Within r²SCAN+rVV10//rev-vdW-DF2, the reaction MoCp(CO)2(NO)* → Mo(cyclo[CCHCHCHCH])(CO)2(NO)* + H* on Mo(110) precovered with 11.4 H per nm² (1.75 nm² cell) (remark: the same calculation in rev-vdW-DF2 missed its lab check on clean surfaces' barriers; an adsorbed state may be short-lived; the barrier may be too high, as the path starts above the reactants' lowest state) is found to have an activation barrier from the adsorbed reactant of 2.01 eV. Within r²SCAN+rVV10, one Cu atom on free-standing graphene with a divacancy whose 4 rim atoms are replaced by O (remark: this method missed its lab check) is found to have a binding energy (at its deepest site, against the free atom, positive if bound) of 0.85 eV, an energy relative to the free atom (at the transition state for passing through) of -0.30 eV, an energy relative to bulk Cu (at its deepest site) of 3.29 eV, an energy relative to bulk Cu (at the transition state for passing through) of 3.84 eV, an energy relative to an adatom on the pristine sheet (at its deepest site) of -0.22 eV and an energy relative to an adatom on the pristine sheet (at the transition state for passing through) of 0.33 eV. Within RPBE//rev-vdW-DF2, the reaction C6H6* → cyclo[CCHCHCHCHCH]* + H* on Si-terminated C54-TiSi2(111) precovered with 18.4 Si per nm² (1.36 nm² cell) (remark: the surface itself rearranges; the layer rearranges into a lower form than its reference; an adsorbed state may be short-lived; the layer is metastable; only an estimate, as no saddle converged; the reactant is unbound in this method, so this means little) is found to have an activation barrier from the adsorbed reactant of 0.30 eV. An O atom (neighbours Ga at 1.84 Å (which has 4 O), Ga at 1.96 Å (5 O), Zn at 2.02 Å (4 O); 1.92 Å from the defect) at an O vacancy (charge +2; the missing O was bonded to 2 Ga and 1 Zn; nearest metals Ga at 1.9 Å, Ga at 2.0 Å, Zn at 2.2 Å, Zn at 3.1 Å and Ga at 3.2 Å) in non-crystalline Ga-Zn oxide of metal composition Ga:Zn = 1:1 was studied in HSE06 ΔSCF on r²SCAN geometries (remark: not checked against measurements; a learned potential made the glass; without the cell's charged background, about 0.2 eV higher per unit of positive charge), where its core-level O 1s binding-energy shift (relative to its element's mean in the defect-free film) equals 0.29 eV.